[transition-state theory on r2SCAN+rVV10] one Ni adatom at the triangular-microfaceted B step of the Au(111) surface (remark: this method missed its lab check on barriers; the adatom is metastable, as it's lower once it enters or rearranges the surface): ledge-diffusion hop rate per path along the step bottom at 25 °C = 1.9e+07 s⁻¹, ledge-diffusion hop rate per path along the step bottom at 100 °C = 2e+08 s⁻¹, ledge-diffusion hop rate per path along the step bottom at 250 °C = 2.9e+09 s⁻¹, ledge-diffusion hop rate per path along the step bottom at 400 °C = 1.3e+10 s⁻¹
[transition-state theory on r2SCAN+rVV10] one Pd adatom at the triangular-microfaceted B step of the Zn(0001) surface (remark: this method missed its lab check on barriers; the adatom is metastable, as it's lower once it enters or rearranges the surface; the prefactor is assumed, and may be tenfold off; only a scale, as the barrier is under 3 kT): ledge-diffusion hop rate per path along the step bottom at 400 °C = 1.6e+11 s⁻¹
[transition-state theory on PBEsol with r2SCAN+rVV10's prefactor] a single Au adatom at a close-packed step of W(110) (remark: the same calculation in r2SCAN+rVV10 missed its lab check on barriers): ledge-diffusion hop rate per path along the step bottom at 25 °C = 2.1e+07 s⁻¹, ledge-diffusion hop rate per path along the step bottom at 100 °C = 1.9e+08 s⁻¹, ledge-diffusion hop rate per path along the step bottom at 250 °C = 2.3e+09 s⁻¹, ledge-diffusion hop rate per path along the step bottom at 400 °C = 9e+09 s⁻¹
[transition-state theory on RPBE with PBEsol's prefactor] a single Fe adatom at a B step (with a triangular microfacet) of Hf(0001) (remark: the same calculation in r2SCAN+rVV10 missed its lab check on barriers; the adatom is metastable, as it's lower once it enters or rearranges the surface; functionals disagree on its spin; only a scale, as the barrier is under 3 kT): ledge-diffusion hop rate per path along the step bottom at 250 °C = 3.5e+11 s⁻¹, ledge-diffusion hop rate per path along the step bottom at 400 °C = 5.7e+11 s⁻¹
[transition-state theory on r2SCAN+rVV10 with PBEsol's prefactor] one Hf adatom at the triangular-microfaceted B step of the Ti(0001) surface (remark: this method missed its lab check on barriers; the adatom is metastable, as it's lower once it enters or rearranges the surface): ledge-diffusion hop rate per path along the step bottom at 25 °C = 48000 s⁻¹, ledge-diffusion hop rate per path along the step bottom at 100 °C = 1.6e+06 s⁻¹, ledge-diffusion hop rate per path along the step bottom at 250 °C = 8.2e+07 s⁻¹, ledge-diffusion hop rate per path along the step bottom at 400 °C = 7.4e+08 s⁻¹
[transition-state theory on r2SCAN+rVV10 with PBEsol's prefactor] one Ni adatom at the triangular-microfaceted B step of the Pd(111) surface (remark: this method missed its lab check on barriers; the slab's magnetism may be an artefact): ledge-diffusion hop rate per path along the step bottom at 25 °C = 340000 s⁻¹, ledge-diffusion hop rate per path along the step bottom at 100 °C = 8.1e+06 s⁻¹, ledge-diffusion hop rate per path along the step bottom at 250 °C = 3e+08 s⁻¹, ledge-diffusion hop rate per path along the step bottom at 400 °C = 2.2e+09 s⁻¹
[transition-state theory on RPBE] single Co adatom at a close-packed step of fcc Co(100) (remark: the same calculation in r2SCAN+rVV10 missed its lab check on barriers): ledge-diffusion hop rate per path along the step bottom at 25 °C = 5.7e+06 s⁻¹, ledge-diffusion hop rate per path along the step bottom at 100 °C = 8.5e+07 s⁻¹, ledge-diffusion hop rate per path along the step bottom at 250 °C = 1.9e+09 s⁻¹, ledge-diffusion hop rate per path along the step bottom at 400 °C = 1e+10 s⁻¹
[transition-state theory on PBEsol with r2SCAN+rVV10's prefactor] single Ti adatom at an A step (with a square microfacet) of Ir(111) (remark: the same calculation in r2SCAN+rVV10 missed its lab check on barriers): ledge-diffusion hop rate per path along the step bottom at 25 °C = 2.5 s⁻¹, ledge-diffusion hop rate per path along the step bottom at 100 °C = 720 s⁻¹, ledge-diffusion hop rate per path along the step bottom at 250 °C = 470000 s⁻¹, ledge-diffusion hop rate per path along the step bottom at 400 °C = 1.7e+07 s⁻¹
[transition-state theory on r2SCAN+rVV10 with PBEsol's prefactor] stepped V(110) surface with a single Ta adatom at a close-packed step (remark: this method missed its lab check on barriers; the adatom is metastable, as it's lower once it enters or rearranges the surface; the program warned about an electronic state): ledge-diffusion hop rate per path along the step bottom at 25 °C = 960000 s⁻¹, ledge-diffusion hop rate per path along the step bottom at 100 °C = 1.8e+07 s⁻¹, ledge-diffusion hop rate per path along the step bottom at 250 °C = 4.8e+08 s⁻¹, ledge-diffusion hop rate per path along the step bottom at 400 °C = 3e+09 s⁻¹
[transition-state theory on RPBE with r2SCAN+rVV10's prefactor] single Mg adatom at an A step (with a square microfacet) of Os(0001) (remark: the same calculation in r2SCAN+rVV10 missed its lab check on barriers): ledge-diffusion hop rate per path along the step bottom at 25 °C = 3.1e+06 s⁻¹, ledge-diffusion hop rate per path along the step bottom at 100 °C = 5.5e+07 s⁻¹, ledge-diffusion hop rate per path along the step bottom at 250 °C = 1.5e+09 s⁻¹, ledge-diffusion hop rate per path along the step bottom at 400 °C = 9e+09 s⁻¹
[transition-state theory on RPBE with r2SCAN+rVV10's prefactor] a single Al adatom at an A step (with a square microfacet), with Zn in every second site of its edge, of Al(111) (remark: the same calculation in r2SCAN+rVV10 missed its lab check on barriers; the adatom is metastable, as it's lower once it enters or rearranges the surface; the added element's arrangement is assumed): ledge-diffusion hop rate per path along the step bottom at 25 °C = 2.2e+06 s⁻¹, ledge-diffusion hop rate per path along the step bottom at 100 °C = 4.3e+07 s⁻¹, ledge-diffusion hop rate per path along the step bottom at 250 °C = 1.3e+09 s⁻¹, ledge-diffusion hop rate per path along the step bottom at 400 °C = 8.6e+09 s⁻¹
[transition-state theory on PBEsol] one Fe adatom at the triangular-microfaceted B step of the Pt(111) surface (remark: the same calculation in r2SCAN+rVV10 missed its lab check on barriers): ledge-diffusion hop rate per path along the step bottom at 25 °C = 860000 s⁻¹, ledge-diffusion hop rate per path along the step bottom at 100 °C = 1.7e+07 s⁻¹, ledge-diffusion hop rate per path along the step bottom at 250 °C = 5e+08 s⁻¹, ledge-diffusion hop rate per path along the step bottom at 400 °C = 3.2e+09 s⁻¹